Computed values

Q: What does r2SCAN with HSE06 band edges give for the Pd5In3–GaN(000-1) interface (remark: this method failed its lab check)?
A: The barrier height Φ_Bn is 2.26 eV and the barrier height Φ_Bp is 0.89 eV.

Q: What does r2SCAN+rVV10 with HSE06 band edges give for Pb(001) on LaGaO3(120) (orthorhombic perovskite structure)?
A: The barrier height Φ_Bn is 2.12 eV.

Q: What does r2SCAN+rVV10 give for tetragonal BaTiO3(110) with a cubic SiGe(110) overlayer?
A: The work of separation is 1.76 J/m2, the minimum interfacial distance is 1.69 Å and the interface dipole is 1.53 eV.

Q: What does r²SCAN give for RhSi on CdSe(000-1)?
A: The specific interfacial energy is 1.39 J/m2.

Q: What does r2SCAN+rVV10 give for F-43m AlSb(100) on F-43m GaSb(100), fit 2 (remark: this method missed its lab check)?
A: The CBM of AlSb relative to GaSb is 0.50 eV.
Experimentally, the interface of GaSb with AlSb has a conduction band offset of 0.5 eV (in size, superlattice, photoemission).

Q: What does HSE give for P impurity on a mixed (Ge,Si) site at the interface between PtSi(110) and Si0.5Ge0.5(111) (1.25×10¹⁴ per cm²) (remark: the Fermi level reaches a band edge; a lone dopant may differ; an idealized interface; the same calculation in r2SCAN failed its lab check)?
A: The n-SBH shift relative to the undoped interface is -0.07 eV.

Q: What does r2SCAN+rVV10 with HSE06 band edges give for monoclinic InTaO4(11-1)/monoclinic ZrO2(11-1)?
A: The VBM of InTaO4 relative to ZrO2 is -0.63 eV and the CBM of InTaO4 relative to ZrO2 is -0.47 eV.

Q: What does r2SCAN+rVV10 give for Pnma IrGe(001) on Pm-3m BaMoO3(100)?
A: The work of separation is 1.56 J/m2, the minimum interfacial distance is 1.89 Å and the Φ(IrGe) − Φ(BaMoO3) is 1.49 eV.

Q: What does r2SCAN+rVV10 give for I4/mmm WSi2(001) on C2/m Y2Si2O7(110)?
A: The minimum interfacial distance is 1.75 Å and the interface dipole is 1.82 eV.

Task: estimate the r2SCAN+rVV10 with HSE06 band edges result for monolayer MoSi2N4 supported on Ag(110) (remark: this method failed a lab check: a barrier's change between two contacts, against spectra).
Answer: barrier height Φ_Bn 0.072 eV and barrier height Φ_Bp 2.305 eV

Q: What does r2SCAN+rVV10 with HSE06 band edges give for Pmn21 Cu2CdSiSe4(110) on Pmc21 InGaN2(110) [wurtzite (10-10)]?
A: The VBM of Cu2CdSiSe4 relative to InGaN2 is 0.16 eV and the CBM of Cu2CdSiSe4 relative to InGaN2 is 0.14 eV.

Task: estimate the r²SCAN result for F as an interstitial at the interface of NiSi0.5Ge0.5(10-1) on Si0.5Ge0.5(111) (1.88×10¹⁴ per cm²) (remark: another sort of site lies lower; a lone dopant may differ; an idealized interface; this method failed its lab check).
Answer: segregation energy E_seg from the Si0.5Ge0.5 interior -1.46 eV, segregation energy E_seg from the NiSi0.5Ge0.5 interior -2.56 eV and impurity transfer energy from bulk Si0.5Ge0.5 to bulk NiSi0.5Ge0.5 1.10 eV

Q: What does r2SCAN with HSE06 band edges give for the AuIn2–4H-SiC(000-1) interface (remark: this method failed its lab check)?
A: The barrier height Φ_Bn is 1.73 eV and the barrier height Φ_Bp is 1.41 eV.

Task: estimate the r2SCAN+rVV10 result for cubic ZrRu(100) with a monoclinic Hf2Te(001) overlayer.
Answer: work of separation 2.67 J/m2, minimum interfacial distance 2.47 Å and Φ(Hf2Te) − Φ(ZrRu) -0.61 eV

Q: What does r2SCAN+rVV10 with HSE06 band edges give for rhombohedral CdCN2(01-12)/cubic SrS(100)?
A: The VBM of CdCN2 relative to SrS is -0.31 eV and the CBM of CdCN2 relative to SrS is -0.13 eV.

Task: estimate the r2SCAN+rVV10 result for B2 TmTl(110) with a cubic Mo3Ga(100) overlayer.
Answer: work of separation 2.78 J/m2, minimum interfacial distance 2.74 Å and Φ(Mo3Ga) − Φ(TmTl) 0.93 eV

Q: What does r2SCAN with HSE06 band edges give for the V–diamond(110) interface (remark: this method failed its lab check)?
A: The barrier height Φ_Bn is 4.19 eV and the barrier height Φ_Bp is 1.11 eV.

Task: estimate the r2SCAN+rVV10 with HSE06 band edges result for Cr(110) on a HfO2(111) (baddeleyite structure) substrate.
Answer: barrier height Φ_Bn 1.38 eV

Task: estimate the r2SCAN with HSE06 band edges result for the Ni2In3–N-terminated diamond(110) interface (remark: this method failed its lab check).
Answer: barrier height Φ_Bn 2.25 eV and barrier height Φ_Bp 3.05 eV

Q: What does r2SCAN+rVV10 give for R-3m KLaTe2(10-14) on Pbcn AlTaO4(010)?
A: The work of separation is 1.23 J/m2, the minimum interfacial distance is 2.53 Å and the interface dipole is -0.12 eV.

Task: estimate the r2SCAN with hybrid band edges result for an amorphous Zr0.9Er0.1O1.67N0.19/GaN stack (remark: a learned potential made the glass; 4f levels left out).
Answer: valence-edge offset (barrier for holes from GaN into Zr0.9Er0.1O1.67N0.19) 0.562 eV

Task: estimate the r2SCAN+rVV10 result for P6/mmm BaAg5(10-10) on R-3m GeSb2Te4(0001) (remark: this method failed a lab check: work of separation).
Answer: work of separation 1.09 J/m2

Q: What does r2SCAN+rVV10 with HSE06 band edges give for Sn(100) on a CdF2(110) (fluorite structure) substrate?
A: The barrier height Φ_Bn is 0.43 eV.

Task: estimate the r²SCAN result for Sn solute in Cu.
Answer: SFE slope dγ_SF/dc -6.475 mJ/m² per at.%, stacking-fault energy γ_SF of the unalloyed metal 51.074 mJ/m² and volume misfit of the solute atom 10.581 Å^3